Task: estimate the r2SCAN result for Ge_Al (site 1 of 3) in WAl5 (P6322, no. 182) (1 in every 40 substituted).
Answer: unit-cell edge length a 4.873 Å, lattice constant c 8.829 Å, average distance from the dopant site to its 12 nearest neighbors 2.792 Å and per-atom volume change ΔV/V_0 0.141 %

Task: estimate the r2SCAN result for Pt2CuAl3 (P-4m2).
Answer: unit-cell edge length a 4.133 Å and lattice constant c 5.887 Å

Task: estimate the PBEsol result for Fe3CoP4 (Pm, no. 6).
Answer: unit-cell edge length a 5.023 Å, unit cell dimension b 3.109 Å and lattice constant c 5.618 Å

Task: estimate the r2SCAN result for Pd9Cu2Bi (P4/mmm).
Answer: unit-cell edge length a 3.988 Å and lattice constant c 11.44 Å

Q: What does r2SCAN give for Cs3PtO4 (I4/mmm, no. 139)?
A: The unit-cell edge length a is 6.813 Å and the lattice constant c is 7.797 Å.

Q: What does r2SCAN give for Cd_Zn in KZn2BO3Br2 (R32, no. 155) (1 in every 14 substituted)?
A: The unit-cell edge length a is 4.981 Å, the lattice constant c is 28.50 Å, the average distance from the dopant site to its 3 nearest neighbors is 2.167 Å and the per-atom volume change ΔV/V_0 is 1.068 %.

Q: What does r2SCAN give for TiMoSi2C4 (P3m1)?
A: The unit-cell edge length a is 3.163 Å and the lattice constant c is 10.79 Å.

Q: What does r2SCAN give for MnNi14As (P4/mmm, no. 123)?
A: The unit-cell edge length a is 4.976 Å and the lattice constant c is 7.029 Å.

Q: What does HSE06 give for CsPS3 (Immm, no. 71)?
A: The unit-cell edge length a is 7.335 Å, the unit cell dimension b is 9.361 Å and the lattice constant c is 9.687 Å.

Q: What does r2SCAN give for vanadium at the Ti position (site 2 of 3) in Ti4Mo3Al9 (P4/mmm, no. 123) (1 in every 8 substituted)?
A: The unit-cell edge length a is 5.487 Å, the lattice constant c is 8.179 Å, the average distance from the dopant site to its 12 nearest neighbors is 2.752 Å and the per-atom volume change ΔV/V_0 is -0.628 %.

Task: estimate the PBEsol result for a (11-20) film of TiTaZnC (about 9 Å thick (on the ordered crystal's own axes)).
Answer: unit-cell edge length a 5.300 Å, unit cell dimension b 7.003 Å, mean distance to the closest neighbouring atom 2.165 Å and separation of the outermost nuclei along the surface normal 7.670 Å

Q: What does HSE06 give for Ag8Cd4Sn4Te15Se (Cm)?
A: The unit-cell edge length a is 27.43 Å, the unit cell dimension b is 9.154 Å and the lattice constant c is 9.125 Å.